crystal	symmetry	system	theory	remark	combined contribution of all niobium atoms to the net spin magnetisation [electrons]	combined contribution of all silicon atoms to the net spin magnetisation [electrons]
diamond cubic Si	Fd-3m	interstitial Nb, charge 0, spin 1/2, about C3v symmetry	PBEsol on HSE06 geometries	sensitive to the k-mesh	0.21	0.79